First-principles data

| Compound | Space group | Case | Method | Remark | Result |
|---|---|---|---|---|---|
| zinc-blende GaP | F-43m | O on P's site next to S on P's site, charge +1, spin 1/2, about Cs symmetry, nucleus: Ga with 4 P at 2.35 to 2.36 Å, 3.93 Å from the atom with the most spin, mean of 2 alike | DD-PBE0 on HSE06 geometries | this charge is never the stable one; the isotropic part lacks core polarization | isotropic hyperfine parameter a(⁶⁹Ga) 83.1 MHz; axial hyperfine coupling constant b of ⁶⁹Ga (with A∥ = a + 2b) 5.37 MHz |
| amorphous InGaZnO4 surface model (OH coverage = 6.9 nm⁻²) | - | band of the antisymmetric W-F stretch of F bonded to W (one mode per cell) at the reacting site before the step O-H* + O-WF5* → (O)2WF4* + HF (earlier: WF6 binds at O-H and loses F as HF), 1.2 nm² supercell | r²SCAN+rVV10 | such values missed their lab check in r2SCAN+rVV10; one small patch, and a learned potential made the glass | harmonic frequency 596 1/cm; harmonic frequency ω of the deuterated analog (D for H) 589 1/cm |
| C1 Si1 | P6_3mc | (10-14) slab, 4H polytype, 16.5 Å slab, relaxed in the 1×1 cell, cut between atomic planes 0.16 Å apart, with Si outermost on one side and C on the other, on the side cut with C outermost, for the outermost C atom | r²SCAN | may depend on the slab's thickness | vertical shift from the bulk lattice site (positive towards the vacuum) -0.43 Å; lateral atomic relaxation from the bulk-truncated position 0.81 Å; Bader charge -1.45 e; nearest-neighbor C-C distance 1.384 Å; magnetic moment on the atom 0.00 μ_B |
| monoclinic HfO2 | P21/c | Zr on Hf's site next to interstitial Cu, charge +2, spin 1/2, about C1 symmetry, nucleus: Hf with 7 O at 2.04 to 2.23 Å and 1 Cu at 2.55 Å, 2.55 Å from the atom with the most spin, the lower in isotropic coupling's size of 2 such | PBEsol on HSE06 geometries | - | ∫(ρ↑ − ρ↓) dV over the atom's Voronoi cell -0.005 electrons |
| In-Zn-O in the amorphous phase (In:Zn at. ratio 1:2) | - | O atom (neighbours Zn at 1.93 Å (which has 4 O), Zn at 1.96 Å (4 O), In at 2.16 Å (6 O), Zn at 2.28 Å (5 O); 3.98 Å from the defect) at an O vacancy (charge 0; the missing O was bonded to 1 In and 3 Zn; nearest metals Zn at 1.5 Å, Zn at 1.7 Å, Zn at 1.8 Å, In at 2.8 Å and In at 2.9 Å), convolved with a 1 eV broadening function, energies calibrated on the observed peak of ZnO | r²SCAN with half a core hole | such values missed their lab check; a learned potential made the glass | X-ray absorption onset E_onset at the O K edge (0.25 Mb criterion) 531.62 eV; center of mass of the O K-edge XAS spectrum between 528 and 548 eV 538.56 eV; position of the 1st of 2 absorption peaks at the O K edge 534.9 eV; O K-edge absorption peak energy (2nd of 2 peaks) 537.1 eV |
| polar orthorhombic (Pca21) Hf0.5Zr0.5O2 with Ca on 3.12% of the cation sites and W on 3.12% of the cation sites | - | stress-free, one quasi-random Hf15Zr15CaWO64 cell | r²SCAN+rVV10 | not checked against measurements | ε∞ (mean) 4.93 |
| rutile TiO2 | - | Tc at the Ti position, net spin moment: 2 μB for charge +1, 3 μB for charge 0 | HSE | depends on the cell's size; such energies were too low in their lab check | vertical transition energy for radiative electron capture, initial charge state +1 0.97 eV; E_opt (vertical), electron photoionization to the conduction band from charge 0 2.83 eV |
| Mg-doped rock-salt BaO (2 Mg replacing Ba in 16 formula units) | - | single SQS, zero stress, space group Cm, pseudocubic a ≤ b ≤ c | r²SCAN+rVV10 | not checked against measurements; includes local shifts around the defects | average polar shift of Ba in the a direction 0.084 Å; average polar displacement of Ba along b 0.084 Å; average polar displacement of Ba along c 0.117 Å; ionic polarisation using formal charges 21.3 μC/cm² |
| β-Si3N4 | - | Tc at the Si position, charge 0, spin 1/2, about Cs symmetry, nucleus: Si with 4 N at 1.70 to 1.74 Å, 3.01 Å from the atom with the most spin, mean of 2 alike | PBEsol on HSE06 geometries | the isotropic part lacks core polarization | A_iso(²⁹Si) 2.76 MHz; b(²⁹Si) (A∥ = a + 2b) -0.73 MHz |
| aniline adsorbed on GaAs(100)-(2×2), ending in As dimers with one H each | - | non-dissociative adsorption, θ = 0.78 nm⁻² | RPBE-D3//r²SCAN+rVV10 | not checked against measurements | adsorption energy (negative if bound) -0.55 eV |
| reactant complex of the gas-phase reaction Hf(CH3O)3Cp + Si(OH)3(Si(OH)3) → Hf(Si(OH)3)(CH3O)2Cp + Si(OH)3(OCH3) | - | singlet; second reactant: a molecular model of an oxygen vacancy, which is an Si-Si bond; surface modeled: silica | r²SCAN-D4//ωB97X-D3(BJ) | not checked against measurements | enthalpy minus the summed enthalpies of the isolated reactants, all at 298 K -73.1 kJ/mol |
| gaseous SbCl2(OtBu) | - | name: (tert-butoxo)dichloroantimony | ωB97X-D3(BJ) | - | Hirshfeld charge q(Sb) 0.54 e; Hirshfeld charge on each Cl atom -0.19 e; Hirshfeld charge on the tert-butoxide ligand -0.17 e |
| trigonal LiNbO3 | - | Au at the Nb position, atoms exchanged with reservoirs of the pure elements | r²SCAN with HSE06 band edges | not checked against measurements | formation energy for EF in the middle of the band gap 11.59 eV; favoured charge state with the Fermi energy at the middle of the band gap 0.00 e |
| p(2×1)-O/Mo(110) with O at 0.5 ML in 3-fold hollow sites | - | one impact of a neutral 50 eV Ar atom, incident along the normal, on a line that passes 0.97 Å from Mo 0.1 Å below the top and 1.70 Å from Mo at the top, slab at 0 K, depths below the host's highest atom, negative above it | r²SCAN molecular dynamics | one trajectory, not a mean | projectile nearest-neighbour distance after 23 fs 1.48 Å; projectile nearest-neighbour distance after 32.4 fs 1.67 Å; projectile nearest-neighbour distance after 60 fs 2.38 Å; projectile nearest-neighbour distance after 73.2 fs 2.44 Å; projectile nearest-neighbour distance after 86.1 fs 2.76 Å; projectile nearest-neighbour distance after 111.7 fs 3.47 Å |
| Ga-Zn-O in the amorphous phase (Ga:Zn at. ratio 1:1) | - | O atom (bonded to 2 Ga and 2 Zn; 3.02 Å from the defect) at an O vacancy holding two H (charge 0; as two H on metals; the missing O was bonded to 2 Ga and 1 Zn; nearest metals Ga at 1.8 Å, Ga at 1.9 Å, Zn at 2.4 Å, Zn at 2.6 Å and Ga at 3.4 Å) | r²SCAN | such values missed their lab check; a learned potential made the glass; includes a lasting rearrangement of the glass | oxygen-17 quadrupolar coupling C_Q -1.84 MHz; asymmetry parameter η of the electric field gradient tensor 0.40 |
| gaseous Te(NHMe)(NEtMe) | - | name: (ethylmethylamido)(methylamido)tellurium | PBE0-D3(BJ)//ωB97X-D3(BJ) | not checked against measurements; the ion is at best metastable | ionization energy (adiabatic) 6.89 eV |
| Si2N2O | Cmc21 | Cr migration by the interstitial mechanism, path: the lowest for long-range travel along one line, charge +1 | GGA-PBEsol | the supercell may bias an open shell's anisotropy; not checked against measurements | ΔP_min, lowest principal value of the transition-state elastic dipole tensor less the orientational average of the ground-state one (P > 0 for expansion) 3.2 eV; ΔP2 (ΔP1 ≤ ΔP2 ≤ ΔP3), principal values of the saddle-point elastic dipole minus the orientation-averaged ground-state dipole, positive = expansive 3.4 eV; largest principal value of the saddle-point elastic dipole tensor relative to the orientationally averaged ground-state dipole tensor (positive for lattice expansion) 8.7 eV |
| diamond (Fd-3m) with Tl on 1.56% of the C sites (2.8×10²¹ cm⁻³) | - | periodic array of neutral dopants, at the undoped r2SCAN lattice, no spin-orbit coupling | TASK on r²SCAN geometries | not checked against measurements; the valence band edge is ill-defined | calculated mean position of the lowest impurity band in the minority spin channel within the gap above E_VBM 0.62 eV; calculated minimum energy of the lowest spin-minority impurity band in the band gap, measured from the valence band maximum 0.36 eV; calculated top of the lowest minority-spin impurity band in the gap above the valence band edge 1.47 eV; degree of occupation of the lowest minority-spin impurity band in the forbidden gap 96 %; Tl contribution to the lowest impurity band within the band gap, minority-spin channel 28 %; proportion of the lowest in-gap impurity band localised on the neighbours of Tl (minority spin) 38 % |
| AlCl3* → AlCl2* + Cl* on Al/Cu-terminated η2-CuAl(001) (axes b < c < a) | - | - | RPBE//rev-vdW-DF2 | - | Ea from the adsorbed reactant 0.75 eV; apparent activation energy relative to the gas-phase reactant -0.66 eV |
| gaseous MnCp(CO)(NH3) | - | name: ammine(carbonyl)(cyclopentadienyl)manganese | B2GP-PLYP-D3(BJ)//ωB97X-D3(BJ) | not checked against measurements; a ground state's spin is unsure; spin-contaminated | vertical IP 5.58 eV; ionization energy (adiabatic) 4.94 eV; AEA (anion consists of loosely bound fragments) 0.26 eV |
| gaseous CFClI | - | name: chlorofluoroiodomethyl radical | binary-encounter-Bethe (BEB) theory on G0W0 levels//ωB97X-D3(BJ) | not checked against measurements | total electron-impact ionization cross section at 10 eV 0.0852 Å²; total electron-impact ionization cross section at 12 eV 0.677 Å²; total electron-impact ionization cross section at 15 eV 2.15 Å²; total electron-impact ionization cross section at 20 eV 4.59 Å²; total electron-impact ionization cross section at 30 eV 7.99 Å²; total electron-impact ionization cross section at 50 eV 10.7 Å² |
| GaN (gallium nitride) | - | Be at the Ga position complexed with F at the N position, charge +1, Cs symmetry, local vibrational mode: the 2nd highest of 5 | RPBE at r²SCAN's lattice | may lie within the host's longitudinal optical band | harmonic vibrational frequency 799 1/cm |
| (100) surface of Si0.5Ge0.5 in the 2×1 reconstruction with one H at each end of every dimer | - | etch step (*Ge)(*Si)(*SiH)GeF + HF(g) + H2O(g) → (*Ge)(*Si)GeF2 + *SiH2 + H2O(g) (HF breaking the Ge-Si dimer bond, with H2O as the proton's relay), Ge bound before reaction to one F (1.77 Å), two Si (2.40 and 2.46 Å) and another Ge (2.44 Å), of which the 2.46 Å bond breaks, 1.22 nm² in-plane cell | transition-state theory on r²SCAN+rVV10 | this method missed its lab check on barriers; one random arrangement of the alloy | log₁₀ of the surface reaction rate constant k (s⁻¹) from the adsorbed state at 25 °C -11.0; log₁₀ of the surface reaction rate constant k (s⁻¹) from the adsorbed state at 250 °C -1.1; log₁₀ of the surface reaction rate constant k (s⁻¹) from the adsorbed state at 600 °C 4.1 |
| gaseous Sc(NHMe)3 | - | name: tris(methylamido)scandium | binary-encounter-Bethe (BEB) theory on G0W0 levels//ωB97X-D3(BJ) | not checked against measurements | total electron-impact ionization cross section at 70 eV 22.2 Å²; total electron-impact ionization cross section at 100 eV 21.6 Å²; total electron-impact ionization cross section at 200 eV 17.1 Å²; total electron-impact ionization cross section at 500 eV 10.0 Å²; total electron-impact ionization cross section at 1000 eV 6.07 Å² |
| the reaction SiHBr2* → SiBr2* + H* on W(110) | - | - | harmonic transition-state theory on rev-vdW-DF2 | this method missed its lab check on barriers; a reactant or product has no intact minimum; further bonds break past the saddle | 200 °C forward rate constant, log10(k/s⁻¹) 12.7; 300 °C forward rate constant, log10(k/s⁻¹) 12.8; 400 °C forward rate constant, log10(k/s⁻¹) 13.0 |
| In-Ga-O in the amorphous phase (In:Ga at. ratio 2:1) | - | nearest metal to an H on metal at interstitial H (charge -1) | HSE06 on r²SCAN geometries | such values missed their lab check; a learned potential made the glass; some sites aren't minima in HSE06; some sites include a lasting rearrangement of the glass; most sites probably have a lower form | magnitude of the ⁷¹Ga quadrupole coupling constant C_Q, averaged over 11 sites where the metal is Ga 17.5 MHz; minimum absolute ⁷¹Ga quadrupolar coupling constant C_Q among 11 sites where that atom is Ga 7.8 MHz; max abs(C_Q) of ⁷¹Ga for 11 sites with Ga as that atom 29.8 MHz; 1σ scatter in the magnitude of C_Q(⁷¹Ga) over 11 sites occupied by Ga 7.9 MHz; average absolute C_Q of ⁷¹Ga, 5 sites with 3 O and 1 H neighbours 21.7 MHz; average absolute C_Q of ⁷¹Ga, 5 sites with 4 O and 1 H neighbours 14.3 MHz |
| In-Ga-O in the amorphous phase (In:Ga at. ratio 3:1) | - | In atom (bonded to 5 O; 2.55 Å from the defect) at interstitial H (charge -1; as a hydroxyl; nearest metals Ga at 2.4 Å, In at 2.4 Å, In at 2.5 Å, In at 2.7 Å and In at 3.5 Å) | r²SCAN | not checked against measurements; a learned potential made the glass; metals trap two of the electrons, and in HSE06 such forms are almost never as stable as charge +1; includes a lasting rearrangement of the glass; without the cell's charged background, about 0.2 eV higher per unit of positive charge; with the core hole its sign may differ | initial-state chemical shift of the In 1s binding energy from its mean in the defect-free film 0.69 eV; In 1s binding energy shift in the initial-state approximation, relative to the same atom without the defect 0.42 eV |
| F⁻-mediated splitting of SiH2(GeH3)-GeH3 (SiGe model cluster) at its Si–Ge bond under aqueous conditions | - | associative pathway, 2 additional explicit waters, etchant concentration 1 mol/L | ωB97M-V/C-PCM//B3LYP-D4 | this method missed its lab check | ΔG of the reactant complex vs. separated reactants (25 °C) 42.2 kJ/mol; first transition-state free energy referenced to the reactants at infinite separation (silicon–fluorine bond formation, 25 °C) 49.8 kJ/mol; Gibbs free energy of the first intermediate (adduct) relative to the separated reactants at 25 °C 25.3 kJ/mol; Gibbs free energy change at 25 °C from the separated reactants to the second intermediate, with the bond broken and a new group bonded to the central atom 41.1 kJ/mol; relative Gibbs energy of IM3 at 25 °C (bond broken, new group bound to the center, separated reactants = 0) 40.8 kJ/mol; free energy of the H-transfer transition state TS4 relative to the isolated reactants at 25 °C 54.8 kJ/mol |
| bixbyite In2O3 | Ia-3 | interstitial Ni atom, charge state +4, free-carrier scattering neglected, defect concentration 1 × 10²⁰ cm⁻³ | HSE06 (partly with r²SCAN force constants) + T-matrix and Boltzmann transport | the same calculation in r2SCAN missed its lab check on dopants that give free carriers; the defect's scattering is probably a little low | κ_lat(200 K) 10.8 W/(m·K); κ_lat(400 K) 6.28 W/(m·K); κ_lat(600 K) 4.73 W/(m·K) |
| bare tetragonal SrTiO3(001), SrO-ended | - | ordered monolayer of the carboxylic acid C7H6O2 (R-COOH → RCOO* + H*, R = phenyl, H* on a surface anion) | r²SCAN+rVV10 on rev-vdW-DF2 geometries | not checked against measurements; a small difference, which magnifies errors | reaction energy per additional molecule as coverage goes from 2.20 to 3.30 nm⁻² (negative if favourable) -2.4 eV; reaction energy per additional molecule as coverage goes from 3.30 to 4.95 nm⁻² (negative if favourable) -1.9 eV |
| reaction NiCp(NO)* → Ni(cyclo[CCHCHCHCH])(NO)* + H* on Ni/Si-terminated NiSi(010) (axes b < a < c) | - | - | RPBE//rev-vdW-DF2 | this method puts whole depositions too far uphill; an adsorbate's ring lies on the surface, and has nearly left its metal | reaction energy at infinite separation of the adsorbed species 0.33 eV |
| amorphous In-Ga-Zn oxide (In:Ga:Zn = 1:3:2) | - | O atom (bonded to 2 Ga and 1 Zn at 1.83 to 1.92 Å) (the lower in coupling of 2 such), defect-free, quenched sample 8 | HSE06 on r²SCAN geometries | such values missed their lab check; a learned potential made the glass | oxygen-17 quadrupolar coupling C_Q 5.67 MHz |